DFT results

Formula, System, Functional, Remark, Segregation energy from the film's middle (negative if favorable) [eV per Al]
a free-standing (101) film of 6 cation layers cut from anatase (I41/amd) TiO2, "2×1 cell, bare, doped with 1 Al for Ti and 1 F for O per 39 Å² cell, dopants in the outermost cation layer", PBEsol on r2SCAN+rVV10 geometries, the same calculation in r2SCAN+rVV10 missed its lab check, -0.184
a free-standing (001) film of 6 cation layers cut from polar orthorhombic (Pca21) ZrO2, "polar axis c, 1×2 cell, with 2 × (OH⁻ added on the positive face and H⁺ added on the negative face), doped with 1 Al for Zr and 1 F for O per 53 Å² cell, dopants in the outermost cation layer at the polarization's negative face", one-shot HSE06 on r2SCAN+rVV10 orbitals and geometries, the same calculation in r2SCAN+rVV10 missed its lab check; includes a rearrangement of a face with the dopants in the middle, -1.139